First-principles data

| Crystal | Space group | Case | Theory | Dissolution energy of copper [eV] | Dissolution energy of copper at saturation [eV] | ΔV_rel(Cu) [Å³] | Enthalpy of solution at saturation relative to that from the pure element [eV] |
|---|---|---|---|---|---|---|---|
| Hf₂GaN | P6₃/mmc, #194 | single copper impurity atom | PBEsol | 0.70 | 0.91 | -0.5 | 0.21 |